Computed values

amorphous InGaZnO_x (In/Ga/Zn molar ratio 1/4/1), Ga atom (neighbours O at 1.82, 1.84, 1.96, 2.07 and 2.26 Å; nearest metal Zn at 2.97 Å; 2.34 Å from the defect) at interstitial H (charge +1; as a hydroxyl; nearest metals Ga at 2.3 Å, Zn at 2.4 Å, Zn at 2.4 Å, Ga at 2.7 Å and Ga at 3.0 Å) | DFT (r2SCAN) (remark: not checked against measurements; a learned potential made the glass; without the cell's charged background, about 0.2 eV higher per unit of positive charge; with the core hole its sign may differ) | ΔEB(Ga 1s, initial state) with respect to the pristine-film Ga average: 0.41 eV | initial-state gallium 1s core-electron binding energy minus that of the same atom without the defect: 0.37 eV
amorphous InGaZnO4 of low density (5.24 g/cm³), Ga atom (bonded to 5 O; 3.65 Å from the defect) at an O vacancy with one H 2.5 Å away (charge -1; as H on metal; the missing O was bonded to 2 In and 2 Zn; the metals nearest to the vacant site are In at 1.7 Å, Zn at 1.8 Å, In at 2.1 Å, Zn at 2.3 Å and Ga at 3.4 Å) | DFT (r2SCAN) (remark: not checked against measurements; a learned potential made the glass; it may ionize in a larger cell; metals trap two of the electrons, and in HSE06 such forms are almost never as stable as charge +1; without the cell's charged background, about 0.2 eV higher per unit of positive charge; with the core hole its sign may differ) | ΔEB(Ga 1s, initial state) with respect to the pristine-film Ga average: -0.58 eV | initial-state gallium 1s core-electron binding energy minus that of the same atom without the defect: -0.02 eV
amorphous In-Ga oxide (In:Ga = 1:1), Ga atom (bonded to 4 O; to 5 O without the defect; 3.29 Å from the defect) at an O vacancy holding one H (charge -1; as H on metal; the missing O was bonded to 2 In and 1 Ga; nearest metals Ga at 1.5 Å, In at 1.8 Å, In at 2.3 Å, Ga at 3.0 Å and Ga at 3.3 Å) | DFT (r2SCAN) (remark: not checked against measurements; a learned potential made the glass; it may ionize in a larger cell; metals trap two of the electrons, and in HSE06 such forms are almost never as stable as charge +1; without the cell's charged background, about 0.2 eV higher per unit of positive charge; with the core hole its sign may differ) | ΔEB(Ga 1s, initial state) with respect to the pristine-film Ga average: 0.31 eV | initial-state gallium 1s core-electron binding energy minus that of the same atom without the defect: -0.14 eV
Ga-Zn-O in the amorphous phase (Ga:Zn at. ratio 5:1), Ga atom (bonded to 4 O; 3.88 Å from the defect) at an O vacancy (charge 0; the missing O was bonded to 3 Ga; nearest metals Ga at 1.6 Å, Ga at 1.6 Å, Ga at 2.9 Å, Zn at 3.7 Å and Ga at 3.7 Å) | DFT (r2SCAN) (remark: not checked against measurements; a learned potential made the glass; with the core hole its sign may differ) | ΔEB(Ga 1s, initial state) with respect to the pristine-film Ga average: -0.38 eV | initial-state gallium 1s core-electron binding energy minus that of the same atom without the defect: -0.37 eV
Ga-Zn-O in the amorphous phase (Ga:Zn at. ratio 1:1), Ga atom (bonded to 4 O; 3.11 Å from the defect) at an O vacancy (charge +2; the missing O was bonded to 2 Ga and 1 Zn; nearest metals Zn at 2.5 Å, Ga at 2.9 Å, Ga at 2.9 Å, Zn at 2.9 Å and Ga at 3.1 Å) | DFT (r2SCAN) (remark: not checked against measurements; a learned potential made the glass; includes a lasting rearrangement of the glass; without the cell's charged background, about 0.2 eV higher per unit of positive charge; with the core hole its sign may differ) | ΔEB(Ga 1s, initial state) with respect to the pristine-film Ga average: 0.01 eV | initial-state gallium 1s core-electron binding energy minus that of the same atom without the defect: 0.02 eV
amorphous InGaZnO_x (In/Ga/Zn molar ratio 1/2/1), Ga atom (bonded to 5 O; 3.54 Å from the defect) at interstitial H (charge -1; as a hydroxyl; nearest metals Zn at 2.3 Å, Zn at 2.4 Å, Ga at 2.6 Å, Zn at 2.8 Å and Ga at 3.1 Å) | DFT (r2SCAN) (remark: not checked against measurements; a learned potential made the glass; metals trap two of the electrons, and in HSE06 such forms are almost never as stable as charge +1; without the cell's charged background, about 0.2 eV higher per unit of positive charge; with the core hole its sign may differ) | ΔEB(Ga 1s, initial state) with respect to the pristine-film Ga average: 0.14 eV | initial-state gallium 1s core-electron binding energy minus that of the same atom without the defect: -0.11 eV
amorphous In-Ga oxide (In:Ga = 1:5), Ga atom (bonded to 4 O; to 5 O without the defect; 3.33 Å from the defect) at interstitial H (charge +1; as a hydroxyl; nearest metals Ga at 2.5 Å, In at 2.6 Å, Ga at 2.6 Å, Ga at 2.7 Å and In at 2.8 Å) | DFT (r2SCAN) (remark: not checked against measurements; a learned potential made the glass; without the cell's charged background, about 0.2 eV higher per unit of positive charge; with the core hole its sign may differ) | ΔEB(Ga 1s, initial state) with respect to the pristine-film Ga average: 0.74 eV | initial-state gallium 1s core-electron binding energy minus that of the same atom without the defect: 0.19 eV
Ga-Zn-O in the amorphous phase (Ga:Zn at. ratio 2:1), Ga atom (bonded to 5 O; 3.19 Å from the defect) at interstitial H (charge -1; as H on metal; nearest metals Zn at 1.6 Å, Ga at 1.8 Å, Ga at 2.9 Å, Zn at 3.1 Å and Zn at 3.2 Å) | DFT (r2SCAN) (remark: not checked against measurements; a learned potential made the glass; usually not the lowest form at this charge; without the cell's charged background, about 0.2 eV higher per unit of positive charge; with the core hole its sign may differ) | ΔEB(Ga 1s, initial state) with respect to the pristine-film Ga average: -0.33 eV | initial-state gallium 1s core-electron binding energy minus that of the same atom without the defect: -0.14 eV
In-Ga-O in the amorphous phase (In:Ga at. ratio 1:2), Ga atom (bonded to 4 O; 3.71 Å from the defect) at an O vacancy holding one H (charge -1; as H on metal; the missing O was bonded to 3 Ga; nearest metals Ga at 1.6 Å, Ga at 2.1 Å, Ga at 2.9 Å, In at 3.1 Å and In at 3.4 Å) | DFT (r2SCAN) (remark: not checked against measurements; a learned potential made the glass; metals trap two of the electrons, and in HSE06 such forms are almost never as stable as charge +1; includes a lasting rearrangement of the glass; without the cell's charged background, about 0.2 eV higher per unit of positive charge; with the core hole its sign may differ) | ΔEB(Ga 1s, initial state) with respect to the pristine-film Ga average: 0.23 eV | initial-state gallium 1s core-electron binding energy minus that of the same atom without the defect: -0.15 eV
amorphous Ga2O3, Ga atom (bonded to 5 O; 3.61 Å from the defect) at an O vacancy holding one H (charge -1; as H on metal; the missing O was bonded to 3 Ga; nearest metals Ga at 1.7 Å, Ga at 1.9 Å, Ga at 2.1 Å, Ga at 3.1 Å and Ga at 3.3 Å) | DFT (r2SCAN) (remark: not checked against measurements; a learned potential made the glass; metals trap two of the electrons; includes a lasting rearrangement of the glass; without the cell's charged background, about 0.2 eV higher per unit of positive charge; with the core hole its sign may differ) | ΔEB(Ga 1s, initial state) with respect to the pristine-film Ga average: -0.10 eV | initial-state gallium 1s core-electron binding energy minus that of the same atom without the defect: -0.26 eV
amorphous InGaZnO_x (In/Ga/Zn molar ratio 2/3/1), Ga atom (bonded to 5 O; 3.09 Å from the defect) at an O vacancy (charge +2; the missing O was bonded to 2 In and 1 Ga; nearest metals In at 2.1 Å, In at 2.4 Å, Ga at 2.8 Å, Ga at 3.1 Å and Zn at 3.3 Å) | DFT (r2SCAN) (remark: not checked against measurements; a learned potential made the glass; includes a lasting rearrangement of the glass; without the cell's charged background, about 0.2 eV higher per unit of positive charge; with the core hole its sign may differ) | ΔEB(Ga 1s, initial state) with respect to the pristine-film Ga average: 0.06 eV | initial-state gallium 1s core-electron binding energy minus that of the same atom without the defect: -0.15 eV
In-Ga-O in the amorphous phase (In:Ga at. ratio 2:1), Ga atom (neighbours O at 1.83, 1.86, 1.86, 2.02 and 2.34 Å; nearest metal In at 3.11 Å; 3.08 Å from the defect) at interstitial H (charge +1; as a hydroxyl; nearest metals Ga at 2.4 Å, In at 2.6 Å, Ga at 2.8 Å, Ga at 2.9 Å and In at 3.0 Å) | DFT (r2SCAN) (remark: not checked against measurements; a learned potential made the glass; without the cell's charged background, about 0.2 eV higher per unit of positive charge; with the core hole its sign may differ) | ΔEB(Ga 1s, initial state) with respect to the pristine-film Ga average: 0.18 eV | initial-state gallium 1s core-electron binding energy minus that of the same atom without the defect: 0.52 eV